Simulation summary

trigonal Pb2Cs2Si2O7 (P-3m1, trigonal) by r2SCAN => effective mass of conduction electrons within the a–b plane 0.46 m₀, electron effective mass along c 1.8 m₀
trigonal ScAgP2S6 (P-31c, trigonal) by r²SCAN+rVV10 => effective mass of conduction electrons within the a–b plane 2.3 m₀, electron effective mass along c 9.2 m₀
orthorhombic CrCoRb2S4 (Fddd, orthorhombic) by r²SCAN+rVV10 => electron effective mass along a 2.8 m₀, electron effective mass along the b axis 5.6 m₀, electron effective mass along c 14 m₀
BaRhSbO6 (P312) by r2SCAN => effective mass of conduction electrons within the a–b plane 21 m₀
Sr2PbF8 (Cm) by r2SCAN => me* at 6° from c 0.80 m₀, effective electron mass at 6° to the a* axis 1.0 m₀, electron effective mass along the b axis 1.5 m₀
monoclinic C11H14Cl3NO3 (P21, monoclinic) by r²SCAN+rVV10 => electron effective mass along the b axis 4.0 m₀, effective mass of electrons in the [101] direction 8.7 m₀, conduction-band effective mass at 19° from [10−1] 43 m₀
monoclinic Y2TlNa3O6 (C2/m, monoclinic) by r2SCAN => electron m* at 3° relative to the a–b plane normal 0.69 m₀, effective electron mass m*e (⊥ to that direction) 0.50 m₀
orthorhombic RhCuSiS4 (Imma, orthorhombic) by r2SCAN => electron effective mass along c 0.49 m₀, electron effective mass along the b axis 0.55 m₀, electron effective mass along a 0.58 m₀
tetragonal ordered Mg0.4Hg0.2Zn0.4Se (I-4m2, tetragonal) by r²SCAN+rVV10 => effective mass of conduction electrons within the a–b plane 0.16 m₀, electron effective mass along c 0.18 m₀
AcAlTeO6 (P-31c) by r2SCAN => effective mass of conduction electrons within the a–b plane 0.49 m₀, electron effective mass along c 0.68 m₀
triclinic C9H10BrIO (P-1, triclinic) by r²SCAN+rVV10 => electron effective mass at 14° from the b axis 6.3 m₀, effective electron mass at 21° to the a* axis 23 m₀
tetragonal Rb5Cs2O2Cl3 (I4/mmm, tetragonal) by r²SCAN+rVV10 => effective mass of conduction electrons within the a–b plane 0.43 m₀, electron effective mass along c 0.48 m₀
monoclinic CrNaP2Se6 (C2, monoclinic) by r²SCAN+rVV10 => electron effective mass along the b axis 1.2 m₀, electron m* at 5° relative to the a–b plane normal 1.9 m₀, me* (5° from [100]) 3.7 m₀
monoclinic ZnKSbS3 (P21/m, monoclinic) by r²SCAN+rVV10 => electron effective mass along the b axis 0.29 m₀, conduction-band effective mass at 6° from [101] 2.3 m₀, conduction-band effective mass at 4° from [10−1] 12 m₀
monoclinic SnLiKSe2 (C2/m, monoclinic) by r²SCAN+rVV10 => electron effective mass along the b axis 0.17 m₀, effective mass of electrons in the [10−1] direction 0.39 m₀, electron m* at 27° relative to the a–b plane normal 0.55 m₀
Na2AuTeI6 (P1) by r²SCAN+rVV10 => conduction-band effective mass at 20° from [1−11] 1.2 m₀, me* (21° from [100]) 3.5 m₀, conduction-band effective mass at 10° from [1−1−1] 11 m₀
monoclinic NpCu2Na2Se4 (C2/m, monoclinic) by r2SCAN => me* (2° from [100]) 2.9 m₀, electron effective mass along the b axis 3.7 m₀, electron m* at 2° relative to the a–b plane normal 14 m₀
triclinic C13H14O2S2 (P-1, triclinic) by r²SCAN+rVV10 => me* (6° from [100]) 2.1 m₀, electron effective mass at 21° from the b axis 19 m₀, electron m* at 17° relative to the a–b plane normal 24 m₀
FrDyTe4 (P4/nbm) by r²SCAN+rVV10 => effective mass of conduction electrons within the a–b plane 0.42 m₀, electron effective mass along c 3.7 m₀
CuIn5Te8 (C2) by r²SCAN+rVV10 => me* at 13° from c 0.15 m₀, effective electron mass at 13° to the a* axis 0.16 m₀, electron effective mass along the b axis 0.18 m₀
rhombohedral KIBrF (R3m, rhombohedral) by r²SCAN+rVV10 => effective mass of conduction electrons within the a–b plane 1.3 m₀, electron effective mass along c 0.34 m₀
monoclinic V2EuK3O8 (P21/m, monoclinic) by r2SCAN => electron effective mass along the b axis 8.0 m₀
monoclinic AgS2IO8 (C2/m, monoclinic) by r²SCAN+rVV10 => electron effective mass along the b axis 0.42 m₀, electron effective mass perpendicular to the ab plane 1.8 m₀, electron effective mass along a 30 m₀
triclinic AuSeO4 (P-1, triclinic) by r²SCAN+rVV10 => conduction-band effective mass at 27° from [1−11] 1.2 m₀, conduction-band effective mass at 10° from [10−1] 4.5 m₀, electron effective mass m* along a direction tilted 16° from the reciprocal axis b* 42 m₀
NaEuTi2O6 (Pmn21) by r2SCAN => electron effective mass along the b axis 6.8 m₀, electron effective mass along c 8.8 m₀, electron effective mass along a 27 m₀
triclinic Re2Fe2Ca3O12 (P1, triclinic) by r²SCAN+U => electron effective mass perpendicular to the ac plane 1.3 m₀, electron effective mass along a 16 m₀, electron effective mass along c 42 m₀
orthorhombic AgSO4 (silver(II) sulphate) (Pnma, orthorhombic) by r2SCAN => electron effective mass along the b axis 2.2 m₀, electron effective mass along c 2.5 m₀, electron effective mass along a 3.0 m₀
monoclinic Cs2ZnBr4 (caesium tetrabromozincate) (P21/m, monoclinic) by r²SCAN+rVV10 => effective electron mass at 24° to the a* axis 0.44 m₀, effective electron mass m*e (⊥ to that direction) 0.38 m₀
CsPb2MoF8 (P-1) by r²SCAN+U => effective electron mass at 16° to the a* axis 0.65 m₀, conduction-band effective mass at 25° from [1−10] 0.83 m₀, conduction-band effective mass at 14° from [01−1] 1.5 m₀
Ca2CrO4 (Pna21) by r²SCAN+U => electron effective mass along c 6.8 m₀, electron effective mass along the b axis 23 m₀
monoclinic Bi2Ba6AsN (P21/c, monoclinic) by r²SCAN+rVV10 => electron effective mass along the b axis 0.21 m₀, me* (17° from [100]) 0.43 m₀, electron m* at 17° relative to the a–b plane normal 0.52 m₀
monoclinic ordered Rb1.5K0.5TlF3 (C2/m, monoclinic) by r2SCAN => electron m* at 4° relative to the a–b plane normal 0.48 m₀, me* (4° from [100]) 0.71 m₀, electron effective mass along the b axis 0.72 m₀